First-principles data

## a Si dangling bond (backed by three C) near the interface of SiO2 on 4H-SiC(1-100), 0.2 Å into the 4H-SiC from interface 1, total charge 0, reaction: Si• + H2O → Si-OH + H
LC-ωPBE + transition-state theory with a kT/h prefactor results
remark: one path at one site in one model; not checked against measurements
log10 kf (kf in s⁻¹, ZPE-corrected) at 125 °C: -2.5
log10 kf (kf in s⁻¹, ZPE-corrected) at 400 °C: 4.0

## a Ge dangling bond (backed by two Si and one Ge) near the interface of SiO2 on relaxed Si0.5Ge0.5(001), 1.4 Å into the Si0.5Ge0.5 from interface 1, total charge 0, reaction: Ge-H + H2O → Ge-OH + H2
HSE06 + transition-state theory with a kT/h prefactor results
remark: one path at one site in one model; not checked against measurements
log10 kf (kf in s⁻¹, ZPE-corrected) at 125 °C: -6.2
log10 kf (kf in s⁻¹, ZPE-corrected) at 400 °C: 1.8
log10 of the backward rate constant in s⁻¹, including ZPE correction, at 125 °C: -1.7
log10 of the backward rate constant in s⁻¹, including ZPE correction, at 400 °C: 4.5

## dangling bond of Si3≡Si• type near the Si(001)/HfO₂ interface, 0.6 Å into the Si from interface 1, the upper (001) face of Si against HfO2, total charge 0, reaction: Si-H + HF → Si-F + H2
HSE06 + transition-state theory with a kT/h prefactor results
remark: one path at one site in one model; an end point may not be fully relaxed; more than one step, with one saddle converged; not checked against measurements
log10 kf (kf in s⁻¹, ZPE-corrected) at 125 °C: -3.0
log10 kf (kf in s⁻¹, ZPE-corrected) at 400 °C: 3.7